Calculations on a substitutional Mn impurity at the Ga site in GaN (charge +1, spin 3/2, about Cs symmetry, nucleus: Ga with 4 N at 1.93 to 2.00 Å, 3.16 Å from the atom with the most spin, mean of 2 alike) with DD-PBE0 on HSE06 geometries yield a ⁶⁹Ga quadrupolar coupling constant CQ of 16.1 MHz and a spin density integrated over the atom's Voronoi cell of 0.005 electrons.